Calculated properties

| compound | case | theory | remark | ¹⁷O C_Q [MHz] |
|---|---|---|---|---|
| underdense amorphous InGaZnO4 of density 5.53 g/cm³ | O atom (bonded to 1 In and 2 Ga; 3.27 Å from the defect) at interstitial H (charge -1; as a hydroxyl; nearest metals Ga at 2.4 Å, Zn at 2.5 Å, In at 3.1 Å, Ga at 3.4 Å and Zn at 3.6 Å) | LAK on r2SCAN geometries | such values missed their lab check; a learned potential made the glass; metals trap two of the electrons, and in HSE06 such forms are almost never as stable as charge +1; includes a lasting rearrangement of the glass | 5.17 |